Simulation summary

Compound; System; Theory; Remark; Net s spin on the atom (in its PAW sphere) [electrons]; Net p spin on the atom (in its PAW sphere) [electrons]; Net d spin on the atom (in its PAW sphere) [electrons]
low-density amorphous structure of InGaZnO₄ at 5.24 grams per cubic centimetre; "In atom (neighbours O at 2.01, 2.03, 2.05 and 2.12 Å; nearest metal In at 3.07 Å; 2.57 Å from the defect) at an O vacancy with one H 3.9 Å away (charge 0; as H on metal; the missing O was bonded to 1 In, 2 Ga and 1 Zn; the metals nearest to the vacant site are In at 2.0 Å, Zn at 2.3 Å, Zn at 2.4 Å, In at 2.6 Å and Zn at 3.5 Å)"; r2SCAN meta-GGA; "a learned potential made the glass; it may ionize in a larger cell; this form is never the stable one in HSE06"; 0.014; 0.004; 0.001
amorphous Ga-Zn mixed oxide with a molar Ga-to-Zn ratio of 5:1; "Ga atom (neighbours O at 1.80, 1.83, 1.85 and 1.86 Å; nearest metal Ga at 3.12 Å; 4.22 Å from the defect) at an O vacancy holding one H (charge 0; as H on metal; the missing O was bonded to 3 Ga and 1 Zn; nearest metals Ga at 1.6 Å, Ga at 1.9 Å, Ga at 2.0 Å, Zn at 2.6 Å and Ga at 3.5 Å)"; r2SCAN meta-GGA; "a learned potential made the glass; this form is never the stable one in HSE06"; 0.005; 0.004; 0.001